Computed values

## gaseous Co(tmeda)(OOH)Cl, tmeda: tetramethylethylenediamine
ωB97X-D3(BJ) results
permanent electric dipole moment (μ): 6.67 D

## gaseous CoH(CH2CHCH2)(CH3)(CO)2
ωB97X-D3(BJ) results
remark: a species has a lower, rearranged form
permanent electric dipole moment (μ): 1.90 D

## gaseous WO(NH2)2Cl2
ωB97X-D3(BJ) results
permanent electric dipole moment (μ): 3.30 D

## gaseous Ni(CH3CH(CH3)O)Cl
ωB97X-D3(BJ) results
permanent electric dipole moment (μ): 3.28 D

## gaseous Fe(CO)3(thf), name: tricarbonyl(tetrahydrofuran)iron
ωB97M-V without VV10//ωB97X-D3(BJ) results
magnitude of the dipole moment: 7.34 D

## gaseous Si(CH3)2(OH)2
ωB97X-D3(BJ) results
permanent electric dipole moment (μ): 0.25 D

## gaseous Nb(OH)2F3
ωB97X-D3(BJ) results
permanent electric dipole moment (μ): 2.95 D

## gaseous SiCl2(CH2CH3)2
ωB97X-D3(BJ) results
permanent electric dipole moment (μ): 2.41 D